DFT results

r²SCAN predicts that Ca2Ge (Pnma) (-1% biaxial strain in the (001) plane) has an energy relative to the unstrained structure of 1.440 meV/atom and an average in-plane stress (tensile positive) of -0.729 GPa.

PBEsol gives Sr2HfZrO6 (I4/m) (+1.6% biaxial strain in the (001) plane, other dimensions held) an energy relative to the unstrained structure of 6.973 meV/atom and an average in-plane stress (tensile positive) of 5.246 GPa.

PET-OMat-S (machine-learned potential) predicts that Ge7Si3 (No. 160) (-1.6% biaxial strain parallel to (10-10)) has an energy relative to the unstrained structure of 5.618 meV/atom and an average in-plane stress (tensile positive) of -2.525 GPa.

PET-OMAD-S+D3(BJ) (machine-learned potential) gives InAlPAs (No. 6) (+1.5% [010] uniaxial strain) an energy relative to the unstrained structure of 1.322 meV/atom and a σ (uniaxial, tension positive) of 1.231 GPa.

r²SCAN gives NiZnSn2 (No. 164) (-3% biaxial (0001) strain at constant perpendicular cell length) (remark: doubtful) an energy relative to the unstrained structure of 24.45 meV/atom.

PET-OMat-S (machine-learned potential) gives NdAuAl4Ge2 (No. 166) (+2% biaxial (10-10) strain at constant perpendicular cell length) an energy relative to the unstrained structure of 8.624 meV/atom and an average in-plane stress (tensile positive) of 3.211 GPa.

PET-OMAD-S (machine-learned potential) gives Nb3AsP2 (No. 5) (+2.4% biaxial strain parallel to (100)) an energy relative to the unstrained structure of 16.34 meV/atom and an average in-plane stress (tensile positive) of 6.553 GPa.

SevenNet-0 (machine-learned potential) gives ScInGa2O6 (No. 146) (+2% uniaxial deformation along [1-100], cell otherwise fixed) an energy relative to the unstrained structure of 3.889 meV/atom and a σ (uniaxial, tension positive) of 5.420 GPa.

EAM (force field) predicts that Fe2PtNi (No. 65) (-1% biaxial strain parallel to (010)) has an energy relative to the unstrained structure of 0.869 meV/atom and an average in-plane stress (tensile positive) of -1.229 GPa.

Stillinger-Weber (force field) gives hexagonal cadmium telluride (+1% biaxial (0001) strain at constant perpendicular cell length) an energy relative to the unstrained structure of 2.103 meV/atom and an average in-plane stress (tensile positive) of 0.975 GPa.

PBEsol gives cassiterite (tin dioxide) (+1% [001] uniaxial strain) an energy relative to the unstrained structure of 1.073 meV/atom and a σ (uniaxial, tension positive) of 2.894 GPa.

PBEsol gives Ge3Si3N8 (No. 159) (+3% biaxial (0001) strain at constant perpendicular cell length) an energy relative to the unstrained structure of 28.68 meV/atom and an average in-plane stress (tensile positive) of 12.98 GPa.

r²SCAN predicts that MgHg2Te3 (I-4m2) (-2.4% uniaxial strain along [110]) has an energy relative to the unstrained structure of 1.390 meV/atom and a σ (uniaxial, tension positive) of -0.513 GPa.

PET-OMAD-S (machine-learned potential) predicts that Sn2Si3Ge5 (Imm2) (+1% biaxial strain in the (001) plane) has an energy relative to the unstrained structure of 1.436 meV/atom and an average in-plane stress (tensile positive) of 0.947 GPa.

MACE-MPA-0 (machine-learned potential) gives CoPd3Ni2 (No. 38) (+3% biaxial strain parallel to (001)) an energy relative to the unstrained structure of 17.37 meV/atom and an average in-plane stress (tensile positive) of 6.648 GPa.

SevenNet-0 (machine-learned potential) gives Ti4Al2CN (No. 164) (-1.5% biaxial (0001) strain at constant perpendicular cell length) an energy relative to the unstrained structure of 6.329 meV/atom and an average in-plane stress (tensile positive) of -5.139 GPa.

MACE-MPA-0 (machine-learned potential) gives ZrTiV2N4 (No. 10) (+2.4% biaxial (001) strain at constant perpendicular cell length) an energy relative to the unstrained structure of 17.17 meV/atom and an average in-plane stress (tensile positive) of 10.98 GPa.

LDA gives MgZnSe2 (No. 160) (+0.75% biaxial strain parallel to (0001)) an energy relative to the unstrained structure of 0.763 meV/atom and an average in-plane stress (tensile positive) of 0.802 GPa.

PBEsol predicts that CuInGeSe4 (No. 82) (-2% biaxial strain parallel to (001)) has an energy relative to the unstrained structure of 2.505 meV/atom.

r²SCAN predicts that cesium tin(IV) iodide (No. 225) (+2% uniaxial deformation along [001], cell otherwise fixed) has an energy relative to the unstrained structure of 0.711 meV/atom and a σ (uniaxial, tension positive) of 0.275 GPa.

GFN1-xTB (tight binding) predicts that InGa3N3Sb (No. 156) (-1.5% biaxial strain parallel to (0001)) has an energy relative to the unstrained structure of 4.135 meV/atom and an average in-plane stress (tensile positive) of -3.219 GPa.

EAM (force field) predicts that W2Re (No. 69) (+2% biaxial (001) strain at constant perpendicular cell length) has an energy relative to the unstrained structure of 30.99 meV/atom and an average in-plane stress (tensile positive) of 14.84 GPa.

GFN1-xTB (tight binding) gives 2H-SiGe (-0.75% [1-100] uniaxial strain) an energy relative to the unstrained structure of 0.448 meV/atom and a σ (uniaxial, tension positive) of -0.826 GPa.

PBEsol predicts that Al2PAs (No. 160) (-0.5% biaxial strain parallel to (0001)) has an energy relative to the unstrained structure of 0.618 meV/atom and an average in-plane stress (tensile positive) of -0.874 GPa.